Simulation summary

Task: estimate the r2SCAN+D3(BJ)-ATM result for orthorhombic SrZnO2 (Pnma).
Answer: E_f -2.36 eV atom⁻¹

Q: What does PBEsol give for monoclinic Ta4Nb2C5N (Cm)?
A: The theoretical bandgap energy is 0.00 eV.

Task: estimate the MACE-MPA-0 (machine-learned potential) result for monoclinic TlLiCd3O4 (Cm) (remark: without LO-TO splitting).
Answer: maximum zone-center phonon frequency (no LO-TO splitting) 472 cm-1

Q: What does LDA give for TiSi2-type TiGe2 ((100) in-plane biaxial strain of +2%) (remark: without LO-TO splitting)?
A: The maximum zone-center phonon frequency (no LO-TO splitting) is 294 cm-1.

Task: estimate the PBEsol result for rhombohedral GeSi6C (R3m) (+2.4% uniaxial deformation along [1-100]).
Answer: mean atomic volume 18.3 Å³/atom

Task: estimate the HSE06 result for monoclinic ordered Cs0.5Rb0.5InO (Cm).
Answer: lowest Γ-point phonon frequency excluding acoustic modes (imaginary reported as negative) 46.49 cm-1

Task: estimate the HSE06 result for orthorhombic Li3AlP2 (Ibam).
Answer: theoretical bandgap energy 2.12 eV
Experimentally, Li3AlP2 (orthorhombic, Cmce) has a band gap of 2.75 eV (approximate value).

Task: estimate the r2SCAN0 result for orthorhombic ordered Sn0.75Ge0.25O2 (Immm).
Answer: theoretical bandgap energy 4.43 eV

Task: estimate the LDA result for tetragonal ordered InP0.25As0.25Sb0.5 (P-4m2).
Answer: lowest Γ-point phonon frequency excluding acoustic modes (imaginary reported as negative) 37.23 cm-1

Q: What does r2SCAN give for trigonal GeSi5 (P3m1) (-2.25% (0001) biaxial strain, out-of-plane dimension fixed)?
A: The strain energy E_s is 16.55 meV atom⁻¹ and the average in-plane stress (tensile positive) is -5.989 GPa.

Task: estimate the PET-OMat-S (machine-learned potential) result for orthorhombic Al3N2P (Imm2) ((001) in-plane biaxial strain of +1.6%).
Answer: mean atomic volume 13.5 Å³/atom

Task: estimate the GFN1-xTB (tight binding) result for cubic TiPd7 (Fm-3m) ((001) in-plane biaxial strain of +3%).
Answer: strain energy E_s 9.458 meV atom⁻¹ and average in-plane stress (tensile positive) 3.149 GPa

Q: What does SCAN+rVV10 give for PbHgS2 (Amm2)?
A: The E_f is -0.25 eV atom⁻¹.

Task: estimate the PET-OMat-S (machine-learned potential) result for monoclinic CsBe2Cl5 (C2).
Answer: bulk modulus B 11 GPa

Task: estimate the HISS+SOC result for trigonal Rb2PbCl6 (P-3m1) (remark: without LO-TO splitting).
Answer: maximum zone-center phonon frequency (no LO-TO splitting) 297 cm-1

Q: What does PBEsol give for tetragonal La2Ni2AlSi (P4mm)?
A: The elastic modulus C33 is 77.85 GPa, the elastic modulus C44 is 12.32 GPa, the Poisson's ratio ν_H in the Hill approximation is 0.334, the longitudinal sound speed in the polycrystalline material is 3.924 km s⁻¹, the v_t (polycrystal) is 1.960 km s⁻¹ and the Debye temperature (elastic) is 240.7 K.